First-principles data

Task: estimate the hybrid DFT (HSE06) result for iron-site ruthenium (Ru_Fe) in L21 Co₂FeAl (1 of 8 replaced) (remark: doubtful: it includes the strain energy of another functional's geometry).
Answer: substitutional energy 0.12 eV

Q: What does WC give for a neutral gallium vacancy defect (Vac_Ga) (next to 3 N and 1 P) in Ga₂Al₃N₂P₃ [No. 1] (supercell size: 30 atoms) (remark: doubtful: the moment doesn't fit the electron count, so bands are partly filled on this k-mesh)?
A: The M_tot per cell is 1.627 μ_B and the maximum local spin moment is 0.422 μ_B.